Computed values

Co (P4$_1$32, no. 213); r2SCAN; mean Bader charge (Co): 0.00 e
Th2S5 (Pbcn); r2SCAN; mean Bader charge (Th): 2.38 e; mean Bader charge (S): -0.95 e
NaBiSi$_2$O$_6$ (C2/c, no. 15); r2SCAN; mean Bader charge (Na): 0.88 e; mean Bader charge (Bi): 2.03 e; mean Bader charge (Si): 3.32 e; mean Bader charge (O): -1.59 e
rock-salt HoSe (Fm$\bar{3}$m, no. 225); r2SCAN; mean Bader charge (Ho): 1.61 e; mean Bader charge (Se): -1.61 e